Calculated properties

compound  system  functional  remark  log10 of the equilibrium fractional coverage by the intact molecule, ignoring reactions (250 °C)
Ru(0001) (clean surface)  tetrakis(ethylmethylamido)hafnium adsorbed on a full inhibitor layer of bis(dimethylamino)dimethylsilane (bound by SiMe2(NMe2)2 → SiC6H17N2* + ½ H2; 1.9 per nm²), less one molecule per cell,, lateral cell area 1.57 nm², under 10 Pa of gas  transition-state theory on optB88-vdW//r²SCAN+rVV10  not checked against measurements; with estimated vibrations  -2.3